MgZn3Se4 [R3m] by SCAN -> calculated smallest direct gap 1.881 eV
LaYTl$_{2}$S$_{4}$ [P2/m], +2.4% (001) biaxial strain, out-of-plane dimension fixed by DSH -> calculated smallest direct gap 3.099 eV
Ag$_{8}$SF$_{6}$ [R$\bar{3}$] by HSE06 -> calculated smallest direct gap 1.393 eV, hole mass (harmonic mean over directions) 1.373 m_e
MgO [P4$_{2}$/mnm], -0.5% uniaxial deformation along [110] by HSE06 -> calculated smallest direct gap 5.039 eV; vs measured: unstrained MgO (rock-salt, Fm-3m): band gap = 7.8 eV (approximate)
InGaAlP$_{3}$ [C222$_{1}$], with the lattice vectors of InGaAlAs$_{3}$ by HSE06 -> calculated smallest direct gap 1.770 eV
Ba$_{3}$SrGe$_{2}$S$_{8}$ [Pm] by HSE06 -> calculated smallest direct gap 3.626 eV
cinnabar-type HgO by PBEsol -> calculated smallest direct gap 1.559 eV
Li$_{2}$CaOS [P4/mmm] by HSE12s -> calculated smallest direct gap 4.379 eV
PbZn3Se2STe [Cm], on the lattice of CdZn3Se2STe by HSE06 -> calculated smallest direct gap 1.912 eV
Zn$_{4}$SbPN$_{6}$ [Cm] by mBJ -> calculated smallest direct gap 2.613 eV
CuAgHgSnS$_{4}$ [I$\bar{4}$] by M05-2X -> calculated smallest direct gap 3.203 eV
TlGaSSe [P63mc] by sX-LDA -> calculated smallest direct gap 0.527 eV
CdSnZn$_{2}$Te$_{4}$ [I$\bar{4}$], +1.5% [001] uniaxial strain, lateral dimensions fixed by r2SCAN+D3(BJ)-ATM -> calculated smallest direct gap 1.515 eV
Al$_{2}$BP$_{3}$ [Imm2], ε$_{biax}$ = +2.25% in the (001) plane by DD-r2SCANH -> calculated smallest direct gap 2.028 eV
MgSnBr$_{6}$ [R$\bar{3}$], ε$_{biax}$ = -1.5% in the (0001) plane by HSE06 -> calculated smallest direct gap 2.324 eV, energy relative to the unstrained cell 1.544 meV/atom, mean in-plane stress, positive in tension -0.565 GPa
Ga2BiSbSe4Te2 [Cm], on the lattice of In2BiSbSe4Te2 by evGW0@PBEsol (remark: doubtful: the gap is so narrow that the bands may be crossed or inverted) -> calculated smallest direct gap 0.235 eV
Ca2P2O7 [C2/m] by HSE06 -> calculated smallest direct gap 7.398 eV
Ge3Si11 [R3m] by r²SCAN -> calculated smallest direct gap 1.542 eV
LuScB2O6 [R-3] by HSE06 -> calculated smallest direct gap 6.588 eV
Cd2Zn4SeS5 [P1], +1% uniaxial strain along [001] by HSE06 -> calculated smallest direct gap 2.612 eV
GeSbO2I [I4mm] by PBEsol -> calculated smallest direct gap 1.984 eV
Tl2NaRhF6 [Fm-3m] by PBEsol -> calculated smallest direct gap 1.682 eV
Zr$_{2}$SnS$_{5}$Se [P3m1], at 3 gigapascals by HSE12s -> calculated smallest direct gap 1.891 eV
B$_{5}$N$_{3}$P$_{2}$ [Imm2] by HSE06 -> calculated smallest direct gap 0.989 eV
LaBiAl$_{2}$O$_{6}$ [R3], +3% (0001) biaxial strain, out-of-plane dimension fixed by CAM-B3LYP+SOC -> calculated smallest direct gap 6.916 eV
KAsF$_{6}$ [R$\bar{3}$], +3% [0001] uniaxial strain, lateral dimensions fixed by HSE06 -> calculated smallest direct gap 8.107 eV
K$_{2}$MgGeS$_{4}$ [I$\bar{4}$2m] by LDA -> calculated smallest direct gap 2.805 eV
half-Heusler TaRuSb, +3.6% uniaxial deformation along [001] by LDA (VWN) -> calculated smallest direct gap 1.671 eV
ZnSiS$_{3}$ [R$\bar{3}$] by PBEsol+D3(BJ) -> calculated smallest direct gap 1.344 eV
MgIn$_{2}$SnAs$_{4}$ [I$\bar{4}$2m] by r²SCAN -> calculated smallest direct gap 0.598 eV
YSc$_{2}$InN$_{4}$ [I4/mmm], -1% uniaxial deformation along [110] by evGW0@r2SCAN -> calculated smallest direct gap 1.732 eV
Sr$_{2}$TiO$_{4}$ [Pbam], with the lattice vectors of Sr$_{2}$HfO$_{4}$ by r2SCAN0+SOC -> calculated smallest direct gap 5.206 eV